According to DFT-r2SCAN, the point defect Pb_Al (site 1 of 2) in tetragonal Ni9Al3C (P4/mmm, tetragonal) (8.33% Pb) (remark: doubtful: the average over energy may be far from the value at the Fermi level itself, and can even change the other way) has a DOS near EF (about ±0.4 eV) of 0.584 states/eV per atom.
At the DFT (LDA) level, rhombohedral Ca4Pt3 (R-3m, rhombohedral) shows a DOS near EF (about ±0.4 eV) of 0.352 states/eV per atom.
At the rev-vdW-DF2 level, the neutral point defect V_Ti in hexagonal Ti2Cl3Br3 (P-62m, hexagonal) (24-atom cell) shows a DOS near EF (about ±0.4 eV) of 0.159 states/eV per atom.
At the r²SCAN+rVV10 level, the neutral point defect Ti_W in orthorhombic TiWB2 (Amm2, orthorhombic) (28-atom cell) shows a DOS near EF (about ±0.4 eV) of 0.218 states/eV per atom.
According to OFR2, CoNi4Si10 (I4/m) has a DOS near EF (about ±0.4 eV) of 0.217 states/eV per atom.
According to DFT-r2SCAN, the point defect Fe_Ga in D019 Mn3Ga (P6_3/mmc, hexagonal) (1 in 6) (remark: not the ground state) has a DOS near EF (about ±0.4 eV) of 0.662 states/eV per atom, a spin polarization near EF of -45.35 %, a cell spin magnetic moment of 68.74 Bohr magnetons and a highest spin magnetic moment among all atomic sites of 3.786 Bohr magnetons.
At the DFT-HSE06 level, the point defect Sr_Ca in tetragonal CaMg2Au2 (I4/mmm, tetragonal) (1 in 5) shows a DOS near EF (about ±0.4 eV) of 0.374 states/eV per atom.
According to r²SCAN+SOC, the point defect Se_C (4-fold site) in rhombohedral Al8C3N4 (R-3m, rhombohedral) (1 in 12) has a DOS near EF (about ±0.4 eV) of 0.049 states/eV per atom.
According to vdW-DF, the neutral point defect Fe_Ni in cubic Sr2FeNiO6 (Fm-3m, cubic) (40-atom cell) (remark: doubtful) has a DOS near EF (about ±0.4 eV) of 0.393 states/eV per atom, a spin polarization near EF of -22.48 % and a cell spin magnetic moment of 19.68 Bohr magnetons.
According to r²SCAN+D3(BJ)-ATM, tetragonal Ag2ZnAsS4 (I-4, tetragonal) has a DOS near EF (about ±0.4 eV) of 0.302 states/eV per atom.
At the DFT-HSE06 level, Y substituting for Sc (next to 1 As, 3 P and 2 S) in Sc6As2P3S (P-1) (1 in 18) shows a DOS near EF (about ±0.4 eV) of 0.159 states/eV per atom.
According to LAK, the point defect As_Si (site 2 of 3) in tetragonal Sr2Pd3ZnSi4 (P-4m2, tetragonal) (25% As) has a DOS near EF (about ±0.4 eV) of 0.403 states/eV per atom.